First-principles data

We ran r2SCAN+rVV10 on Ga4SbAs3 (P-43m, no. 215) and found that its specific heat c at room temperature is 0.300 J g⁻¹ K⁻¹.
When NiO (Fm-3m, no. 225) is calculated with r2SCAN+U, the specific heat c at room temperature is 0.550 J g⁻¹ K⁻¹.
We ran r2SCAN meta-GGA on InVO4 (Cmcm) and found that its specific heat c at room temperature is 0.481 J g⁻¹ K⁻¹.
When chalcopyrite InCuTe2 is calculated with r2SCAN+rVV10, the specific heat c at room temperature is 0.225 J g⁻¹ K⁻¹.
We ran r2SCAN meta-GGA on Sr3MgGeN4 (Pnna) and found that its specific heat c at room temperature is 0.446 J g⁻¹ K⁻¹.
We ran r2SCAN+rVV10 on In4AsP3 (P-43m, no. 215) and found that its specific heat c at room temperature is 0.292 J g⁻¹ K⁻¹.
When MgTa2O6 (P42/mnm) is calculated with r2SCAN meta-GGA, the specific heat c at room temperature is 0.352 J g⁻¹ K⁻¹.
We ran r2SCAN meta-GGA on zinc-blende BeSe and found that its specific heat c at room temperature is 0.455 J g⁻¹ K⁻¹.
We ran r2SCAN meta-GGA on CdMgGe2P4 (I-4, no. 82) and found that its specific heat c at room temperature is 0.435 J g⁻¹ K⁻¹.
When wolframite-type MgWO4 (P2/c) is calculated with r2SCAN meta-GGA, the specific heat c at room temperature is 0.401 J g⁻¹ K⁻¹.
When chalcopyrite AlCuTe2 is calculated with r2SCAN+rVV10, the specific heat c at room temperature is 0.273 J g⁻¹ K⁻¹.
We ran r2SCAN+U on spinel Fe2MnO4 and found that its specific heat c at room temperature is 0.600 J g⁻¹ K⁻¹.